Computed values

| formula | symmetry | measured | functional | result |
|---|---|---|---|---|
| CdTe | - | band gap 1.5 eV (bulk) | HSE06 | calculated Eg^dir 1.57 eV |
| Ga2GeO5 | Cmcm | - | HSE06 | calculated Eg^dir 4.76 eV |
| GaZn₂CuTe₄ | I4̄2m | - | HSE06 | calculated Eg^dir 1.70 eV |
| InLuO₃ | P6₃cm | density 8.3 g/cm³ | r²SCANh | calculated Eg^dir 3.31 eV; bandgap calculated with spin–orbit coupling (SOC) 3.13 eV; density 8.335 g/cm3; decomposition energy (negative if stable) 30 meV/atom |